* orthorhombic Ag₄ZnGa₃ (space group Immm): DFT-r2SCAN electronic density of states at the Fermi level N(EF) 0.26 per eV per atom
* Sr3ZnIn (space group Cmcm): DFT-r2SCAN electronic density of states at the Fermi level N(EF) 0.69 per eV per atom
* orthorhombic Ca₄IrZn₃ (space group Pmm2): DFT-r2SCAN electronic density of states at the Fermi level N(EF) 0.58 per eV per atom
* tetragonal MnNi₂Ir (space group P4/mmm): DFT-r2SCAN electronic density of states at the Fermi level N(EF) 0.92 per eV per atom
* rhombohedral YZn₁₇Al (space group R3m): DFT-r2SCAN electronic density of states at the Fermi level N(EF) 0.22 per eV per atom
* orthorhombic RhIr₂Al₈ (space group Immm): DFT-r2SCAN electronic density of states at the Fermi level N(EF) 0.22 per eV per atom
* monoclinic Ca₃Cu₂Si₄ (space group C2/m): DFT-r2SCAN electronic density of states at the Fermi level N(EF) 0.36 per eV per atom
* tetragonal NbNiRh₂ (space group P4/mmm): DFT-r2SCAN electronic density of states at the Fermi level N(EF) 0.40 per eV per atom
* orthorhombic LaPt₄Ga (space group Cmmm): DFT-r2SCAN electronic density of states at the Fermi level N(EF) 0.27 per eV per atom
* hexagonal Hf₆NbSn₂ (space group P-62m): DFT-r2SCAN electronic density of states at the Fermi level N(EF) 0.50 per eV per atom
* tetragonal Ta₆WFe (space group I4/mmm): DFT-r2SCAN electronic density of states at the Fermi level N(EF) 0.71 per eV per atom
* triclinic Ag₃Cu₂Se₄ (space group P-1): DFT-r2SCAN electronic density of states at the Fermi level N(EF) 0.59 per eV per atom